Simulation summary

With HSE06 on r2SCAN+rVV10 geometries, we obtain for non-polar orthorhombic (Pbcn) HfO2 with uncompensated vacancies on 6.25% of the O sites (stress-free, Hf32O60 cell) (remark: not checked against measurements) an E_HOMO − E_HOMO(polar Pca2_1 phase), anion-aligned of 0.15 eV and a ΔE_C relative to the polar Pca21 phase (aligned at the anions) of -0.16 eV.
Calculations on randomly distributed S_C substitutional defects in WC [P6̄m2] (mean over directions with stationary atoms, defect-to-lattice-site ratio 11.8:100, or 24% of the carbon positions) with PBEsol + Kubo-Greenwood (remark: not checked against measurements) yield a residual electrical resistivity of 77.2 μΩ·cm and a residual resistivity per unit defect concentration of 6.6 μΩ cm per % of sites.
Calculations on acetic acid adsorbed on W(110), with half a layer of O in threefold hollows (2×1) (associative (non-dissociative) adsorption at 0.88 nm⁻²) with r2SCAN+rVV10 yield a surface deformation energy of 0.14 eV, an adsorbate strain energy (distortion/interaction analysis) of 0.31 eV, an adsorbate-surface interaction energy E_int at the adsorbed geometry of -1.79 eV and a change in nonlocal dispersion energy on adsorption of -0.37 eV.
Calculations on gaseous Fe(CO)4(py) (py: pyridine) with PBE0-D3(BJ) yield a min. d(Fe-C) (central atom–ligand) of 1.758 Å, a longest Fe–C distance from central atom to ligand of 1.786 Å, a d(Fe-N), centre to ligand of 2.042 Å, an intrinsic atomic orbital charge on the central Fe of 0.55 e and a Bader partial charge on the Fe centre of 0.78 e.
Calculations on an O atom (neighbours Ga at 1.86 Å (which has 4 O), Ga at 1.88 Å (4 O), Zn at 1.99 Å (3 O); 2.93 Å from the defect) at an O vacancy holding one H (charge +1; as H on metal; the missing O was bonded to 1 In and 2 Ga; nearest metals Zn at 2.0 Å, In at 2.3 Å, Ga at 2.7 Å, Ga at 3.1 Å and Ga at 3.4 Å) in In-Ga-Zn oxide (amorphous, 1:4:1 metal atomic ratio) with HSE06 ΔSCF on r2SCAN geometries (remark: not checked against measurements; a learned potential made the glass; includes a lasting rearrangement of the glass; without the cell's charged background, about 0.2 eV higher per unit of positive charge) yield an O 1s core-level binding energy shift relative to the O average in the defect-free film of 0.34 eV.
With transition-state theory on HSE06-D3(BJ)//r2SCAN+rVV10, we obtain for the reaction O-H* + Hf(NMe2)4 → O-Hf(NMe2)3* + HNMe2 (Hf(NMe2)4 = tetrakis(dimethylamido)hafnium) at a full inhibitor layer of butanoic acid (bound by nPrCOOH + OH* → C4H7O2* + H2O; 3.4 per nm²), less one molecule per cell, on amorphous SiO₂ surface with an OH density of 4.1 nm⁻² (supercell area 1.45 nm², p_gas = 10 Pa) (remark: not checked against measurements; from a constrained structure, not a true saddle; one patch of a glass that a learned potential made; the slab has a lower form; the true top may be higher; with estimated vibrations) a log10(k/s⁻¹) from the adsorbed state at 250 °C of 10.8.
Calculations on gaseous RhOF (name: fluorooxorhodium) with B2GP-PLYP-D3(BJ)//ωB97X-D3(BJ) (remark: not checked against measurements) yield a vertical electron affinity of 2.56 eV, an adiabatic electron affinity E_ea of 2.71 eV and an anion VDE of 2.92 eV.
With r2SCAN+rVV10, we obtain for a Cl atom (in Cl5Si2; bonded to Si; one of 5 alike) of reacted Si2Cl6 (split into Cl5Si2 (on O) and Cl (on Ga)) on OH-terminated amorphous InGaZnO₄ (6.9 OH nm⁻²) (adsorbate coverage of 0.86 per nm²) (remark: one small patch, and a learned potential made the glass; the surface is metastable, as it has a lower form; other products may be lower) a d_Cl-Si of 2.04 Å and a height h above the top non-H atom of the adsorbate-free slab of 3.4 Å.
With r2SCAN on HSE06 geometries, we obtain for a nitrogen-on-aluminum antisite defect in 2H-AlN (-3 charge state, S = 1/2, symmetry close to C1) a summed spin population Σρ(Al) of 0.07 electrons and a summed spin population Σρ(N) of 0.93 electrons.
Calculations on ruthenium substituting for lead in tetragonal perovskite PbTiO₃ (atoms exchanged with reservoirs of the pure elements) with rev-vdW-DF2 with HSE06 band edges (remark: not checked against measurements) yield a formation energy ΔE_f with the Fermi level at the center of the bandgap of 3.47 eV and a q minimizing the formation energy E_f(q) at E_F = E_g/2 above the VBM of 0.00 e.
With HSE06, we obtain for La on Sr's site in cubic SrTiO3 [Pm-3m] (remark: a further charge may be stable; this method missed its lab check) a maximum stable charge state, q_max of 1 e and a lowest thermodynamically stable charge state of 0.00 e.
Calculations on wz-AlN:Zn,Si with 16.7% Zn and 16.7% Si as percentages of all cation sites ((0001) film, equibiaxial strain +3%, one SQS realization (Al₃₂Zn₈Si₈N₄₈), single polarization domain) with r²SCAN (remark: the same calculation in r2SCAN+rVV10 missed its lab check) yield a clamped-film piezoelectric coefficient d33,f along the film normal of 5.46 pm/V.
With r²SCAN, we obtain for a Zn atom (bonded to 4 O at 1.91 to 2.01 Å) (the lower in coupling of 2 such) in amorphous In-Zn oxide (In:Zn = 1:5) (defect-free, quenched sample 2) (remark: such values missed their lab check; a learned potential made the glass) a ⁶⁷Zn quadrupole coupling constant (C_Q) of -19.8 MHz and a η_Q of 0.64.
Calculations on a pair of neutral Ne and Bi atoms in vacuum (lowest electronic state obtained, classical binary collision, repulsive part of the potential only, energy in the centre-of-mass frame) with scalar-relativistic ωB97M-V (remark: not checked against measurements) yield an elastic momentum-transfer cross section Q_m at 100 eV of 3.81 Å², an elastic momentum-transfer cross section Q_m at 300 eV of 2.32 Å², an elastic momentum-transfer cross section Q_m at 1000 eV of 1.18 Å² and an elastic momentum-transfer cross section Q_m at 3000 eV of 0.578 Å².
Calculations on CrB-type SrSi [Cmcm] (relaxed using the r2SCAN functional, c the shortest axis and b the longest) with r2SCAN+SOC + Boltzmann transport with a constant relaxation time (remark: the same calculation in r2SCAN missed its lab check on Hall coefficients for a constant mean free path; the mean Hall coefficient's sign depends on the scattering that is assumed; so anisotropic that a polycrystal's value can lie far from the mean) yield a low-field ordinary Hall constant at 295 K for a field applied along the a direction (positive if hole-like) of -12.5 ×10⁻¹⁰ m³/C, an ordinary low-field Hall coefficient R_H for B ∥ b at 295 K (negative for electrons) of 32.8 ×10⁻¹⁰ m³/C, an initial slope dρ_H/dB of the ordinary Hall resistivity at 295 K for B ∥ c (negative if electron-like) of 7.08 ×10⁻¹⁰ m³/C and an ordinary R_H at 295 K (low-field limit, directional average, negative if electron-like) of 9.13 ×10⁻¹⁰ m³/C.
Calculations on diffusion of subsurface H toward the Al-terminated Al₃Ta(110) surface (10.0 at./nm² of adsorbed H (7 per simulation cell), weakest-bound atom migrating from the deeper (2.15–5 Å) to the shallower (≤ 2.15 Å) subsurface region, most stable site in each, others as surface spectators) with r2SCAN+rVV10 on rescaled rev-vdW-DF2 geometries (remark: not checked against measurements; a lower route may have been missed) yield an overall activation energy (no ZPE) of 1.03 eV.